Calculated properties

r2SCAN+rVV10 predicts that non-crystalline Ti/Si-doped HfO2 (13 cation % Ti and 10 cation % Si) (remark: a learned potential made the glass) has a gravimetric density of 8.030 g/cm³, an E of 138 GPa, a mean coordination of the cations of 6.01, an average bond distance of 2.048 Å and a formation energy per atom of -3.58 eV atom⁻¹.
r2SCAN predicts that non-crystalline HfAlON (31.6 at.% Hf, 7.9 at.% Al, 31.5 at.% O and 29 at.% N) (remark: a learned potential made the glass) has a DC dielectric constant of 22.4.
r2SCAN+rVV10 gives non-crystalline Te-Sb-Se-As (25 at.% Sb, 25 at.% Se and 5 at.% As, balance Te) (remark: a learned potential made the glass) a gravimetric density of 5.518 g/cm³, an E of 17.6 GPa, an average coordination number of 2.50, an average bond distance of 2.752 Å and a formation energy per atom of -0.0280 eV atom⁻¹.
r2SCAN+D3 predicts that amorphous Sb18Ge17Se65 (remark: a learned potential made the glass) has a formation energy per atom of -0.186 eV atom⁻¹.
r2SCAN+rVV10 gives non-crystalline germania (remark: a learned potential made the glass) a gravimetric density of 3.565 g/cm³, an E of 42.3 GPa, a mean coordination of the cations of 4.06, an average bond distance of 1.752 Å and a formation energy per atom of -1.71 eV atom⁻¹.
r2SCAN with HSE06's shift predicts that non-crystalline tin aluminum indium oxide (Sn0.44Al0.35In0.21O1.72) (remark: a learned potential made the glass) has an optical constant n at 633 nm of 1.928.
r2SCAN predicts that non-crystalline tin germanium indium zinc oxide (Sn0.52Ge0.26In0.14Zn0.08O1.85) (remark: a learned potential made the glass) has a DC dielectric constant of 12.3.
r2SCAN gives non-crystalline Ti-Ta-Ge-O (cation ratio Ti:Ta:Ge = 87:8:5) (remark: a learned potential made the glass) a DC dielectric constant of 28.1.
r2SCAN with HSE06's shift predicts that non-crystalline Se-Ge-Sb-Te (22 at.% Ge, 22 at.% Sb and 22 at.% Te, balance Se) (remark: a learned potential made the glass) has an optical constant n at 1550 nm of 3.837.
r2SCAN+rVV10 predicts that non-crystalline tin indium zirconium oxide (Sn0.52In0.35Zr0.13O1.825) (remark: a learned potential made the glass) has a gravimetric density of 6.491 g/cm³, an E of 114 GPa, a mean coordination of the cations of 5.86, an average bond distance of 2.106 Å and a formation energy per atom of -2.01 eV atom⁻¹.
r2SCAN gives non-crystalline SiMgBON (34.6 at.% Si, 5.6 at.% Mg, 3 at.% B, 11.9 at.% O and 44.9 at.% N) (remark: a learned potential made the glass) a DC dielectric constant of 8.62.
r2SCAN with HSE06's shift predicts that non-crystalline Al-Hf-O (cation ratio Al:Hf = 84:16) (remark: a learned potential made the glass) has a computed optical band gap (Tauc) of 6.02 eV and an optical constant n at 633 nm of 1.749.
r2SCAN gives a-Fe-B-Nb (15 at.% B and 11 at.% Nb, balance Fe) (remark: a learned potential made the glass) a gravimetric density of 7.614 g/cm³, an average coordination number of 12.3, an average bond distance of 2.551 Å and a formation energy per atom of 0.0578 eV atom⁻¹.
r2SCAN with HSE06's shift gives non-crystalline Se-Ge (27 at.% Ge, balance Se) (remark: a learned potential made the glass) an optical constant n at 1550 nm of 2.401.
r2SCAN predicts that non-crystalline indium tin zinc aluminum oxide (In0.37Sn0.3Zn0.25Al0.08O1.525) (remark: a learned potential made the glass) has a DC dielectric constant of 15.4.
r2SCAN with HSE06's shift predicts that non-crystalline Te-As-In (38 at.% As and 12 at.% In, balance Te) (remark: a learned potential made the glass) has an optical constant n at 1550 nm of 4.170.